| Crystal | Symmetry | System | Theory | Remark | Result | expt. |
|---|---|---|---|---|---|---|
| hexagonal vanadium diboride | - | - | SCAN | - | formation energy -0.73 eV atom⁻¹ | formation enthalpy = -203.9 kJ/mol (hexagonal) |
| ordered PbS0.75Se0.125Te0.125 | R-3m | [0001] axis strained by -1.5%, remaining dimensions unchanged | WC | - | strain energy 1.578 meV per atom; uniaxial stress (tension positive) -1.245 GPa | - |
| Li2BiSbS4 | Pmma | at 1 GPa | DFT-HSE06 | - | calculated VBM–CBM gap 0.00 eV | - |
| WMoS2Te2 | Cm | +1.5% biaxial strain in the (100) plane, other dimensions held | r2SCAN+D3(BJ) | - | calculated VBM–CBM gap 0.81 eV | - |
| ordered In0.5Al0.5P0.5Sb0.5 | Pmm2 | uniaxial strain ε = +2.4% along [001] | GW (G0W0@PBE) | - | calculated lowest direct bandgap 0.579 eV | - |
| As1 Ga1 In1 N1 | R3m | +3.38% shear deformation between [0001] and [1-100] | DFT-PBEsol | - | D(E) averaged from about 0.2 eV below to about 0.2 eV above EF 0.328 states/eV per atom; strain energy 1.080 meV per atom; tangential stress 0.537 GPa | - |
| ordered Sn0.5Si0.5ZrO4 | Cmm2 | - | DFT-PBE | doubtful: it includes the strain energy of another functional's geometry | formation energy -2.56 eV atom⁻¹ | - |
| In3P2Sb | P3m1 | - | AM05 | - | volume per atom 28.9 A^3/atom | - |